Simulation summary

DFT-r2SCAN predicts that neutral interstitial Sr in Sr2Ti2O5 (P4/mmm, tetragonal) (36-atom host supercell, chemical potentials taken from the elemental phases) (remark: doubtful) has a formation energy of 7.82 eV.